We ran HSE on Cd$_2$GeS$_4$ in I$\bar{4}$2m and found that its calculated least direct gap is 3.12 eV, its calculated band gap with spin-orbit coupling is 3.00 eV, its density is 3.93 g/cm³ and its energy above competing phases is 1 meV/atom.
When Th$_3$RuTe$_2$ in C2/m is calculated with r²SCAN+rVV10, the volume is 30.3 Å³ per atom.
We ran r²SCAN on Rh$_4$GaGe$_3$ in R3 and found that its density is 10.15 g/cm³, its energy above competing phases is 57 meV/atom, its cohesive energy is 5.07 eV/atom and its states at Fermi level is 0.61 per eV per atom.
We ran HSE on a neutral Se vacancy in Cd3ZnSe4 in P-43m and found that its change of the net moment by a vacancy is 0.00 μB.
When V$_2$Rh$_5$Si in Pbam is calculated with r²SCAN, the energy of formation is -0.59 eV per atom.
We ran r²SCAN on the (112) Dy$_3$Ni$_2$B$_2$N$_3$ surface in I4/mmm (no spin) and found that its work function is 2.94 eV.
When SbTe2F6 in P-1 is calculated with r²SCAN+rVV10, the density is 4.90 g/cm³, the energy above competing phases is 54 meV/atom and the cohesive energy is 3.47 eV/atom.
When Pb in Fm-3m is calculated with GGA-PBEsol, the net moment is 0.00 μB per atom.
We ran r²SCAN on ScCoAl$_5$ in P4/mmm and found that its net moment is 0.00 μB per atom.
We ran HSEsol on chalcopyrite zinc tin antimonide and found that its calculated band gap is 0.59 eV. Experiment gives it a band gap of 0.4 eV (chalcopyrite).
When an As substitutional on Se (AsSe) in Ag$_2$In$_2$Se$_3$S in C2 is calculated with the study of a defect (r²SCAN+rVV10, against HSE06's band edges), the defect's formation energy in mid-gap, under the growth that favours it is 1.17 eV.
We ran r²SCAN+rVV10 on tetragonal cuprous sulfide and found that its bulk modulus is 108 GPa.
We ran PET-MAD, by classical dynamics on BiTh$_3$Te$_2$ in P4/mmm (temperature: 1200) and found that its mean linear thermal expansion from 300 K to 1200 K in dynamics under a universal potential is 15.6 10⁻⁶/K.
When Cu$_3$Au$_4$In in I4/mmm is calculated with r²SCAN, the net moment is 0.00 μB per atom.
When h-TiAl$_2$ is calculated with r²SCAN+rVV10, the density is 3.60 g/cm³, the energy above competing phases is -16 meV/atom, the cohesive energy is 4.60 eV/atom and the states at Fermi level is 0.36 per eV per atom. Measurements on TiAl2 (I41/amd) find a density of 3.512 g/cm³ (X-ray density).
We ran LDA on interstitial N (N$_\text{i}$) in ordered ScSe$_{0.25}$S$_{0.75}$ in Cmmm and found that its binding energy of one added N atom is -0.03 eV, its volume that one added N atom takes up is 15.4 Å³ and its change of the cell's net moment with one N atom added is 0.00 μB.